hexagonal Fe3SnGe2 (P6/mmm); GGA-PBEsol; net magnetization: 0.00 Bohr magnetons per atom